r²SCAN gives the recoil ejection of MgF4 from the surface of (100) surface of MgO, initially bare, where 5.7 O per nm² are each replaced by 2 F (outward kick normal to the surface on all of MgF₄ including shared ligands, 1 Mg-O and 8 F-Mg bonds to the surface, Mg 0.16 Å below the highest atom, A = 1.41 nm², T = 0 K) a pre-recoil average Bader net charge of the oxygen atoms bonded to it of -1.65 e.